{"compound": "O-site C with added F close to the a-HfO2/a-InGaZnO4 interface", "system": "a-InGaZnO4 side of interface 1, d = 3.1 Å", "method": "hybrid DFT (HSE06)", "remark": "one site in one model; includes a wider rearrangement of the stack; an unsure charge correction; not checked against measurements", "F binding energy relative to interstitial F 5.0 Å into a-InGaZnO4, positive if bound, E_F at the VBM of a-InGaZnO4 [eV]": 0.82, "F dissociation energy to interstitial F 5.0 Å into a-InGaZnO4, E_F at mid-gap of a-InGaZnO4 [eV]": 0.82, "binding energy relative to interstitial F 5.0 Å into amorphous InGaZnO4, bound positive, Fermi level at the amorphous InGaZnO4 conduction band edge [eV]": 0.82}